Calculated properties

* dissociative electron capture by gaseous MoF4(OH) to form the MoF4⁻ anion and neutral OH: CCSD(T)//ωB97X-D3(BJ) (remark: not checked against measurements; some of this molecule's thresholds have a large triples correction) thermochemical onset at 0 K 0.87 eV
* the gas-phase dissociative ionization e⁻ + Mo(CO)(N2) → Mo(CO)⁺ + N2 + 2 e⁻: r2SCAN-D4//ωB97X-D3(BJ) (remark: not checked against measurements; a ground state's spin is unsure) thermochemical onset at 0 K 7.66 eV
* electron-induced dipolar dissociation of gaseous CoHCl2 into H⁻ and CoCl2⁺: CCSD(T)//ωB97X-D3(BJ) (remark: not checked against measurements; spin-contaminated) thermochemical onset at 0 K 11.13 eV
* the gas-phase dissociative ionization e⁻ + SnMe(NMe2)3 → Sn(NMe2)3 + CH3⁺ + 2 e⁻: PBE0-D3(BJ)//ωB97X-D3(BJ) (remark: not checked against measurements) thermochemical onset at 0 K 12.51 eV